Computed values

| Crystal | Symmetry | Theory | Result |
|---|---|---|---|
| Ga(SO$_{4}$)F | C2/c | HSE06 | calculated min. direct gap 6.25 eV; calculated band gap with SOC 6.25 eV |
| InICl$_{2}$ | C2/m | r²SCAN+rVV10 | formation energy per atom -1.18 eV per atom |
| Pr-Bi compound Pr$_{5}$Bi$_{3}$ | P6$_{3}$/mcm | r²SCAN+rVV10 | average Bader volume per Pr atom 27.4 Å^3; average Bader volume per Bi atom 40.8 Å^3 |
| barium rhodium bismuth nitride (Ba$_{2}$RhBiN) | P4/mmm | r²SCAN+rVV10 | (ρλ)_max (worst transport axis) 78.6 ×10⁻¹⁶ Ω m² |